Calculated properties

cubic Y$_{2}$O$_{3}$ (space group No. 206), Sb at the Y position ($\mathrm{Sb_{Y}}$), charge -3, spin 1/2, on the Y site with 6 O at a mean 2.28 Å, about C2 symmetry, nucleus: O with 4 Y at 2.19 to 2.33 Å, 3.73 Å from the atom with the most spin, mean of 2 alike by HSE06 (remark: this charge is never the stable one) => ¹⁷O isotropic hyperfine coupling constant -15.5 MHz, anisotropic ¹⁷O hyperfine coupling constant b (A∥ = a + 2b) -4.02 MHz, ¹⁷O NQCC -0.56 MHz, EFG asymmetry parameter η 0.41, spin density integrated over the atom's Voronoi cell 0.048 electrons, PAW-sphere s spin population of the atom 0.002 electrons
2H-AlN, Si–O defect pair ($\mathrm{Si_{Al}}$–$\mathrm{O_{N}}$), charge +1, spin 1/2, about Cs symmetry, nucleus: O with 3 Al at 1.82 Å, part of the defect, 2.6 Å from the atom with the most spin by DD-PBE0 on HSE06 geometries (remark: this charge is never the stable one) => ¹⁷O isotropic hyperfine coupling constant -154 MHz, anisotropic ¹⁷O hyperfine coupling constant b (A∥ = a + 2b) -19.6 MHz, ¹⁷O NQCC 3.09 MHz, spin density integrated over the atom's Voronoi cell 0.157 electrons
ordered Hf$_{0.5}$Zr$_{0.5}$O$_{2}$ (space group No. 7), Y–C defect pair ($\mathrm{Y_{Zr}}$–$\mathrm{C_{O}}$), polar orthorhombic phase, Hf and Zr in alternate (001) planes, charge 0, spin 1/2, on the O site with 2 Hf and 1 Zr at a mean 2.11 Å, about C1 symmetry, nucleus: O with 1 Zr at 2.00 Å, 1 Hf at 2.05 Å and 1 Y at 2.28 Å, 2.81 Å from the atom with the most spin by PBEsol on HSE06 geometries (remark: this charge is never the stable one) => ¹⁷O isotropic hyperfine coupling constant -4.82 MHz, anisotropic ¹⁷O hyperfine coupling constant b (A∥ = a + 2b) -2.48 MHz, ¹⁷O NQCC -1.00 MHz, spin density integrated over the atom's Voronoi cell 0.019 electrons
monoclinic ZrO$_{2}$, Y–N defect pair ($\mathrm{Y_{Zr}}$–$\mathrm{N_{O}}$), charge +3, spin 1/2, on the O site with 3 Zr at a mean 2.09 Å, about C1 symmetry, nucleus: O with 1 N at 1.34 Å and 3 Zr at 2.28 to 2.58 Å, 1.34 Å from the atom with the most spin by PBEsol on HSE06 geometries => ¹⁷O isotropic hyperfine coupling constant -10.6 MHz, anisotropic ¹⁷O hyperfine coupling constant b (A∥ = a + 2b) -32.3 MHz, ¹⁷O NQCC -10.6 MHz, spin density integrated over the atom's Voronoi cell 0.184 electrons